Simulation summary

With r2SCAN, we obtain for an O atom (bonded to 2 In and 1 Zn; 3.70 Å from the defect) at an O vacancy (charge 0; the missing O was bonded to 2 In and 1 Ga; nearest metals Ga at 1.6 Å, In at 1.8 Å, In at 2.4 Å, Ga at 3.3 Å and Zn at 3.4 Å) in InGaZnO4 (amorphous, quench rate = 3 K/ps) (remark: such values missed their lab check; a learned potential made the glass) a quadrupole coupling C_Q of ¹⁷O of 4.69 MHz and a field-gradient asymmetry η of 0.70.